Ta2Tl in I4/mmm / MS1 / density of states within about 0.2 eV of the Fermi level: 0.644 states/eV per atom / mean Fermi velocity: 4.286 10⁵ m/s
Pt2Ir in Immm, orthorhombic / r²SCAN / density of states within about 0.2 eV of the Fermi level: 1.570 states/eV per atom / mean Fermi velocity: 3.831 10⁵ m/s
PdMn7 in Fm-3m, -3% biaxial strain in the (001) plane / HSE / density of states within about 0.2 eV of the Fermi level: 0.393 states/eV per atom / spin polarisation near the Fermi level: 45.56 % / largest spin moment on one atom: 3.537 μB
GeP in P-6m2, hexagonal / HSE06+D3(BJ) / density of states within about 0.2 eV of the Fermi level: 0.335 states/eV per atom / mean Fermi velocity: 12.51 10⁵ m/s
ZrTe2 in R-3m, rhombohedral, uniaxial [11-20] strain of +1.2% / DFT-LDA / density of states within about 0.2 eV of the Fermi level: 0.292 states/eV per atom / mean Fermi velocity: 4.575 10⁵ m/s
CaZnAgSi2 in I-4m2 / r²SCAN / density of states within about 0.2 eV of the Fermi level: 0.184 states/eV per atom / Drude plasma energy (mean over directions): 4.860 eV / Drude plasma energy (in the basal plane): 4.992 eV / Drude plasma energy (along c): 4.584 eV / resistivity times mean free path, ρλ (mean over directions): 20.33 10⁻¹⁶ Ω m² / resistivity times mean free path, ρλ (in the basal plane): 20.24 10⁻¹⁶ Ω m²
Al2Au2Y in I4/mmm, tetragonal / GGA-PBEsol / density of states within about 0.2 eV of the Fermi level: 0.498 states/eV per atom / Drude plasma energy (mean over directions): 5.961 eV / Drude plasma energy (in the basal plane): 6.200 eV / Drude plasma energy (along c): 5.450 eV / resistivity times mean free path, ρλ (mean over directions): 10.66 10⁻¹⁶ Ω m² / resistivity times mean free path, ρλ (in the basal plane): 9.874 10⁻¹⁶ Ω m²
InHf5 in P4/mmm, tetragonal / GGA-PBEsol / density of states within about 0.2 eV of the Fermi level: 1.184 states/eV per atom / Drude plasma energy (mean over directions): 3.739 eV / Drude plasma energy (in the basal plane): 4.276 eV / Drude plasma energy (along c): 2.317 eV / resistivity times mean free path, ρλ (mean over directions): 11.50 10⁻¹⁶ Ω m² / resistivity times mean free path, ρλ (in the basal plane): 8.767 10⁻¹⁶ Ω m²
V2TaN in C2/m, monoclinic / HISS / density of states within about 0.2 eV of the Fermi level: 0.295 states/eV per atom / mean Fermi velocity: 4.337 10⁵ m/s
Ru5Ge in P2/m, +2% uniaxial strain along [010] / DFT-LDA / density of states within about 0.2 eV of the Fermi level: 1.077 states/eV per atom
AlTa in Cmcm, orthorhombic / r²SCAN / density of states within about 0.2 eV of the Fermi level: 0.448 states/eV per atom / Drude plasma energy (mean over directions): 4.871 eV / resistivity times mean free path, ρλ (mean over directions): 12.87 10⁻¹⁶ Ω m²
Ge7C3 in Imm2, orthorhombic / r²SCAN / density of states within about 0.2 eV of the Fermi level: 0.086 states/eV per atom
Ba2SrNa in Cmmm, on the lattice of Ba2SrCa / HSE / density of states within about 0.2 eV of the Fermi level: 1.067 states/eV per atom
W5AlTa4 in P4/mmm, tetragonal, (001)-plane biaxial strain: +1%, cell clamped out of plane / r²SCAN / density of states within about 0.2 eV of the Fermi level: 0.680 states/eV per atom / energy relative to the unstrained cell: 5.554 meV/atom / mean in-plane stress, positive in tension: 5.381 GPa
LiY2Sb4 in P-4m2, tetragonal / HSE / density of states within about 0.2 eV of the Fermi level: 0.323 states/eV per atom
Y4Ca in I4/m, tetragonal / rev-vdW-DF2 / density of states within about 0.2 eV of the Fermi level: 1.678 states/eV per atom
CuBiO4 in Cmmm, orthorhombic / HSE / density of states within about 0.2 eV of the Fermi level: 0.215 states/eV per atom
Zn2La2I in P-6m2, hexagonal / HISS / density of states within about 0.2 eV of the Fermi level: 0.776 states/eV per atom
SnPd2Ag2Sb in P4mm, tetragonal / HISS+SOC / density of states within about 0.2 eV of the Fermi level: 0.312 states/eV per atom
CdAuNiSr in R3m, rhombohedral / HISS / density of states within about 0.2 eV of the Fermi level: 0.361 states/eV per atom / mean Fermi velocity: 7.545 10⁵ m/s
RhIr7 in Fm-3m, cubic / r²SCAN / density of states within about 0.2 eV of the Fermi level: 0.933 states/eV per atom
Mg4LaAg in P4/mmm / SCAN (remark: doubtful) / density of states within about 0.2 eV of the Fermi level: 0.510 states/eV per atom
SnAu in Cmcm, orthorhombic / LAK / density of states within about 0.2 eV of the Fermi level: 0.429 states/eV per atom / mean Fermi velocity: 11.15 10⁵ m/s
In2PtSc3 in P4/mmm, tetragonal / WC (remark: doubtful) / density of states within about 0.2 eV of the Fermi level: 0.627 states/eV per atom
Si2CGe in P-4m2, tetragonal, 2.5 GPa / r²SCAN / density of states within about 0.2 eV of the Fermi level: 0.133 states/eV per atom / Drude plasma energy (mean over directions): 2.255 eV / Drude plasma energy (in the basal plane): 2.391 eV / Drude plasma energy (along c): 1.954 eV / resistivity times mean free path, ρλ (mean over directions): 53.60 10⁻¹⁶ Ω m² / resistivity times mean free path, ρλ (in the basal plane): 46.37 10⁻¹⁶ Ω m²
Ga3Cu2La in P6/mmm, hexagonal, (10-10)-plane biaxial strain: +1.6%, cell clamped out of plane / HISS / density of states within about 0.2 eV of the Fermi level: 0.228 states/eV per atom / energy relative to the unstrained cell: 5.832 meV/atom / mean in-plane stress, positive in tension: 3.316 GPa
Ba2Zn4Al2SiGe in Amm2 / r²SCAN / density of states within about 0.2 eV of the Fermi level: 0.349 states/eV per atom
SnNiCoMn in F-43m, cubic, in the MnCoNiAl lattice / WC / density of states within about 0.2 eV of the Fermi level: 0.863 states/eV per atom / mean Fermi velocity: 3.238 10⁵ m/s / spin polarisation near the Fermi level: -42.04 % / largest spin moment on one atom: 2.973 μB
Rh3Y2Ge in R-3m, rhombohedral / WC / density of states within about 0.2 eV of the Fermi level: 0.548 states/eV per atom
Ba2Zn3Al in Cm / HSE / density of states within about 0.2 eV of the Fermi level: 0.572 states/eV per atom
RhPt2 in P-3m1, trigonal / HSE12 / density of states within about 0.2 eV of the Fermi level: 1.088 states/eV per atom / mean Fermi velocity: 4.977 10⁵ m/s
Bi2AuGa in R3m, rhombohedral / vdW-DF3-opt2 / density of states within about 0.2 eV of the Fermi level: 0.539 states/eV per atom / mean Fermi velocity: 5.820 10⁵ m/s